DFT results

* AlGaInAs₃ (Cm, no. 8): PET-OMAD-S+D3(BJ) (machine-learned potential) lowest zone-center optical phonon frequency (negative if imaginary) 52.61 1/cm
* Ni₁₂Fe₃Mn (P4/mmm, no. 123): MEAM (force field) lowest zone-center optical phonon frequency (negative if imaginary) 79.92 1/cm
* 1T-SnSe₂, under biaxial strain of +3% in the (0001) plane, other dimensions fixed: SevenNet-0+D3(BJ) (machine-learned potential) lowest zone-center optical phonon frequency (negative if imaginary) 113.7 1/cm
* CuAu-ordered GaAlN₂, (001) biaxial strain, ε = -2%: PBEsol lowest zone-center optical phonon frequency (negative if imaginary) 245.3 1/cm